rev-vdW-DF2 run on I-substituted C54-TiSi2(111) (Si-terminated, one Si → I, site depth 3.1 Å), a < b < c setting (remark: this method missed its lab check on pure metals; the clean surface is partly reconstructed) finished: formation energy of substitutional I on the Si site relative to HI(g) − 1/2 H2(g) and Si(s) = 2.37 eV, ΔE_seg (this site minus the equivalent site at 4.4 Å depth) = -0.03 eV
ωB97M-V//ωB97X-D3(BJ) run on reaction CHF2O(g) + e⁻ → CHF2⁻(g) + O(g), parent molecule: difluoromethoxy radical (remark: not checked against measurements) finished: thermochemical reaction threshold ΔE(0 K) = 3.58 eV
rev-vdW-DF2 on r2SCAN+rVV10 geometries run on one Sb atom on an ideal, vacancy-free hexagonal bilayer SiO2 film (free-standing) (remark: the same calculation in r2SCAN+rVV10 missed its lab check) finished: maximum binding energy over all sites, relative to the free atom (positive = bound) = 0.15 eV
r2SCAN+rVV10 run on isolated Ir atom on Mo(110) with a (2×1) O superstructure (1/2 ML, triply coordinated hollow sites) (remark: the adatom is metastable, as it's lower once it enters or rearranges the surface) finished: adatom–Mo bond length (shortest) at the most stable site = 2.35 Å, vertical adatom height in the most favourable adsorption site, referenced to the clean surface's outermost atom = 0.65 Å, Bader charge at the preferred adsorption site = -0.57 e, absolute Hirshfeld spin moment of the adatom at its most stable site = 0.00 Bohr magnetons
TASK on r2SCAN geometries run on selenium-doped GaAs (F-43m) with a dopant concentration of 3.4×10²⁰ atoms/cm³ (1.56% of the arsenic replaced), periodically doped with neutral impurities, r2SCAN cell parameters from before doping, excluding SOC (remark: not checked against measurements; the sampled k-points may miss some valleys) finished: E_F − E_C (undoped host with the same number of electrons in jellium) = 0.538 eV
r²SCAN run on amorphous 4:2:3 indium-gallium-zinc oxide, O atom (bonded to 1 In, 2 Ga and 1 Zn; 2.91 Å from the defect) at interstitial H (charge +1; as a hydroxyl; nearest metals Ga at 2.4 Å, Zn at 2.5 Å, In at 2.5 Å, Zn at 2.7 Å and In at 2.7 Å) (remark: not checked against measurements; a learned potential made the glass; without the cell's charged background, about 0.2 eV higher per unit of positive charge; with the core hole its sign may differ) finished: initial-state oxygen 1s core-electron binding energy minus its mean value in the film without defects = 0.87 eV, initial-state contribution to the O 1s binding energy shift, referenced to the same atom with no defect present = 0.16 eV
r2SCAN+rVV10 run on Ta_3 adsorbed on O-for-N substituted TiN(111) (the next N layer fully replaced by O) (remark: an idealized termination; this method missed its lab check; reactions weren't searched for, so a lower one may exist) finished: energy difference E(surface bonds broken) − E(lowest intact form) = -3.65 eV
PBEsol ΔSCF on r2SCAN+rVV10 geometries run on bare RuAl(110), surface Ru atom (bonded to 6 Al and 4 Ru, and to O and C of the adsorbate; 0.1 Å above the adsorbate-free surface's top heavy atom; one of 4 alike) beside intact adsorbed Cr(CO)6, coverage 1.00 per nm² (remark: its lab check passed, but had no case like this; its calibration, in a metal, may not carry over; at best metastable, as a reacted form is lower) finished: Ru 3d5/2 core-electron binding energy (CEBE) from E_F on a scale anchored to one measured line = 278.99 eV
r²SCAN run on amorphous-phase InGaZnO4, O atom (neighbours Zn at 1.88 Å (which has 4 O), Zn at 1.98 Å (3 O), Zn at 2.04 Å (4 O), In at 2.49 Å (6 O); 2.61 Å from the defect) at an O vacancy holding one H (charge +1; as H on metal; the missing O was bonded to 1 In and 3 Zn; nearest metals Zn at 1.8 Å, Zn at 2.0 Å, In at 2.2 Å, Zn at 2.6 Å and Ga at 3.3 Å) (remark: such values missed their lab check; a learned potential made the glass) finished: ¹⁷O quadrupole coupling constant (C_Q) = -1.77 MHz, quadrupolar asymmetry = 0.43
HSE06 (relaxed in HSE06) run on Cl-for-O substitution in amorphous In-Ga oxide with 1 In to every 1 Ga, at an O site with original Ga–O bond lengths of 1.85, 1.88 and 2.04 Å, E_F at the CBM, referenced to ½Cl2 and ½O2 (remark: a learned potential made the glass; not checked against measurements; one site in one model) finished: formation energy at charge +1 = 2.23 eV
r²SCAN run on amorphous In-Zn-O with In:Zn = 1:5, Zn atom (bonded to 4 O; 2.61 Å from the defect) at an O vacancy holding one H (charge +1; as H on metal; the missing O was bonded to 1 In and 4 Zn; nearest metals Zn at 1.8 Å, Zn at 2.2 Å, In at 2.2 Å, Zn at 2.6 Å and Zn at 2.7 Å) (remark: not checked against measurements; a learned potential made the glass; without the cell's charged background, about 0.2 eV higher per unit of positive charge; with the core hole its sign may differ) finished: initial-state zinc 1s core-electron binding energy minus its mean value in the film without defects = 0.38 eV, initial-state contribution to the Zn 1s binding energy shift, referenced to the same atom with no defect present = 0.12 eV
r2SCAN+rVV10 run on Si3N4(0001) (β phase, NH2: 6.0 nm⁻², NH: 6.0 nm⁻²), C atom (in C10H24N3W; bonded to N and 3 C; one of 2 alike) of the adsorbed product of the step N-H* + W(NtBu)2(NMe2)2 → N-W(NtBu)2(NMe2)* + HNMe2, coverage 0.67 × 10¹⁴ cm⁻² (remark: the product may have lower forms) finished: length of the C–N bond = 1.45 Å, shortest C-C bond distance = 1.53 Å, max. C-C bond distance = 1.54 Å, perpendicular height above the outermost heavy atom of the adsorbate-free substrate = 3.4 Å
rev-vdW-DF2//r2SCAN+rVV10 run on initially clean Ge(100)-p(2×2) with buckled dimers after adsorption of 4.7 HBr molecules per nm², reaction HBr(g) → HBr(surface, split or whole), simulation cell with a 1.28 nm² cross-section parallel to the surface (remark: r2SCAN+rVV10 missed its lab check on metals; a rebuilt layer, which a real surface needn't reach) finished: average ΔE of reaction over the coverage range from zero to the present coverage = -1.37 eV, mean energy of reaction for raising the coverage from 3.1 per nm² to this value = -0.55 eV
rev-vdW-DF2//r2SCAN+rVV10 run on hydroxylated m-ZrO2(-111) surface (4.5 bridging OH/nm²), MoCl5 adsorbed on a full inhibitor layer of butanethiol (bound by BuSH + OH* → C4H9S* + H2O; 3.0 per nm²), less one molecule per cell,, cell footprint 1.33 nm² (remark: not checked against measurements) finished: molecular adsorption energy (negative if bound) = -2.05 eV
transition-state theory on r2SCAN+rVV10 run on bare W(110), MoO2Cl2 adsorbed on a full inhibitor layer of acetylacetone (enol) (bound by Hacac → C5H7O2* + ½ H2; 2.7 per nm²), less one molecule per cell,, 1.48 nm² cell (remark: not checked against measurements; with estimated vibrations) finished: activation energy for molecular desorption from the Arrhenius equation at 400 °C = 5.42 eV, lg(A/s⁻¹) for desorption of the undissociated molecule, T = 400 °C = 18.0, log10(k_des/s⁻¹) for molecular desorption at 250 °C = -34.2, log10(k_des/s⁻¹) for molecular desorption at 400 °C = -22.5, log10(k_des/s⁻¹) for molecular desorption at 550 °C = -15.2
RPBE//r2SCAN+rVV10 run on bulk NiCl2 (R-3m), etch reaction NiCl2(s) + 2 pyridine(g) → NiCl2(py)2(g) (py = pyridine) (remark: only r2SCAN+rVV10 has a lab check's verdict; a structure isn't fully relaxed; another spin state is close in energy) finished: overall reaction energy per atom removed = -0.58 eV
PBEsol run on Hf0.5Zr0.5O2 (polar orthorhombic, No. 29) doped with La and Nb on 12.5% and 12.5% of the cation sites respectively, unstressed, one Hf12Zr12La4Nb4O64 SQS, uniform polarization inversion, SA-type oxygen displacement across the cation planes, Pbcm structure on the path (remark: not checked against measurements) finished: polarization switching barrier = 111.8 meV per formula unit, energy of the switched state relative to the initial state, with the dopant sites unchanged = 3.7 meV per formula unit, P_sp (half the switching charge along c) = 69.6 μC/cm2
DD-RSH-CAM run on cubic O3Sc2 (Ia-3, no. 206), Sb substituting for Sc, at the 8a Wyckoff position with 6 O nearest neighbours, average distance 2.12 Å finished: nearest-neighbor Sb-O distance (charge state +2) = 1.98 Å, antimony displacement from the lattice site in the +2 charge state = 0.00 Å, nearest-neighbor Sb-O distance (charge state 0) = 2.09 Å, antimony displacement from the lattice site in the 0 charge state = 0.14 Å
PBEsol run on otherwise H-passivated (110) surface of Si, band of the Si-H stretch of SiH2 bonded to C and Si (2 modes per cell) at the reacting site after the step SiH3CH3(g) → SiH2CH3* + H* (at two bonded surface atoms (bare Si and bare Si)), cell covering 1.3 square nanometres (remark: the product may have lower forms) finished: bond length averaged over the stretching bonds = 1.502 Å
ωB97M-V//ωB97X-D3(BJ) run on gas-phase dissociation TiCl(OEt)⁺ → Ti(OEt)⁺ + Cl (remark: not checked against measurements) finished: D(0 K) = 4.21 eV
transition-state theory on r2SCAN+rVV10 run on clean Ru(0001), reaction Hf(OtBu)4 → C16H35HfO4* + H* (by C-H scission; Hf(OtBu)4 = tetrakis(tert-butoxo)hafnium) at a full inhibitor layer of acetylacetone (enol) (bound by Hacac → C5H7O2* + ½ H2; 2.5 per nm²), cell footprint 1.57 nm², gas pressure set to 10 Pa (remark: not checked against measurements; the inhibitors move aside, over an unknown barrier; with estimated vibrations) finished: log10 of the pre-exponential factor for the reaction from the adsorbed state in s⁻¹ at 250 °C = 11.4, log10 of the surface reaction rate constant relative to the adsorbed state, k in s⁻¹, T = 250 °C = -5.6
HSE06 run on one added water molecule (whole or as two hydroxyls) in amorphous In-Ga-Zn oxide (In:Ga:Zn = 3:1:1), at a site beside a void where it rests at charge 0 as two hydroxyls, with O bonded to In at 2.18 Å, In at 2.25 Å, In at 2.27 Å, and O bonded to In at 2.20 Å, In at 2.21 Å (remark: a learned potential made the glass; not checked against measurements, and a related check on crystals missed; one site in one model) finished: E(2 OH) − E(intact molecule) = -0.33 eV
r2SCAN-D4//rev-vdW-DF2 run on gaseous GaC2H8N in the saturated vapor over solid Ga3(NMe2)3H6, molecular crystal, space group P21/c, 4 formula units per primitive cell (remark: the same calculation in rev-vdW-DF2 missed its lab check on differences between like compounds; melting and decomposition are ignored; this method overstates metal-organics' vapor pressures, on average over tenfold) finished: y_i at T_sat(1 Torr) = 8.4e-07
DD-PBE0 on HSE06 geometries run on monoclinic Ga2O3, F–N defect pair (F_O–N_O), charge +1, spin 1/2, on the O site with 3 Ga at a mean 1.91 Å and the O site with 3 Ga at a mean 1.87 Å, about C1 symmetry, nucleus: Ga with 4 O at 1.83 to 1.89 Å, 3.41 Å from the atom with the most spin finished: ⁶⁹Ga quadrupolar coupling constant C_Q = 19.8 MHz, local spin population from Voronoi analysis = -0.001 electrons
rev-vdW-DF2 run on splitting of adsorbed CH3CH into adsorbed CH3C and one hydrogen adatom on the silicon-terminated (210) face of TiSi (axis lengths b < c < a) finished: C–H distance in the transition state, breaking bond = 1.65 Å, imaginary frequency of the transition state (magnitude, rigid slab) = 1011 1/cm, net charge on the adsorbate at the saddle point (Bader partitioning) = -1.38 e, zero-point energy correction to the forward activation energy = -0.15 eV
ωB97M(2)//PBE0-D3(BJ) run on gas-phase reaction WOF4(NMe3) → WOF4 + NMe3 (remark: this method missed its lab check) finished: bond dissociation energy at 298 K (as an enthalpy) = 120.0 kJ/mol
rev-vdW-DF2 run on oxygen adatom defect on an unsupported 2H-WS2 monolayer with 2% in-plane biaxial tensile strain finished: stable charge state at midgap Fermi level = 0.00 e
PBEsol on r2SCAN geometries run on interstitial Bi impurity in hydrogenated silicon carbonitride dielectric (amorphous SiCN:H, [H] = 39 at.%), ε_F = E_g/2, referenced to the VBM (remark: not checked against measurements; the glass is a bond-switching model) finished: equilibrium charge state = 0.00 e
r²SCAN run on β-MoSi2, Cl substituting for Si (remark: may be far off, from a poor partition) finished: Bader charge of the Cl atom in charge state -1 = -0.77 e, Bader charge of the Cl atom in charge state -3 = -0.81 e
r2SCAN+rVV10 run on adsorbed iridium cluster of 6 atoms on clean RuO2(110), adsorption only, no surface reaction (remark: this method missed its lab check; the slab's magnetism may be an artefact) finished: energy of the heaped or upright form less the flat-lying form = 0.25 eV
LDA run on wz-AlN with B on 25% of all cation sites, ordered into alternate cation layers along c, σ = 0, Al36B12N48 cell, uniform +P → layered hexagonal → −P switching (remark: the same calculation in r2SCAN+rVV10 missed its lab check; real films switch at far lower fields) finished: forward-switching intrinsic E_c, from the steepest gradient of the energy–polarization path = 69.1 MV/cm, E_c (intrinsic, max. path slope, backward) = 64.9 MV/cm
harmonic transition-state theory on optB88-vdW//rev-vdW-DF2 run on reaction SiN(CH3)2* → N(CH3)2* + Si* on Si-terminated MnP-type RhSi(011) (axes b < a < c) (remark: the same calculation in rev-vdW-DF2 missed its lab check on barriers) finished: log10 k_f(200 °C) in s⁻¹ = 11.7, log10 k_f(300 °C) in s⁻¹ = 12.0, log10 k_f(400 °C) in s⁻¹ = 12.1, log₁₀(k_−1/s⁻¹), reverse step, per site with θ = 1 for each reacting adsorbate, T = 300 °C = 9.8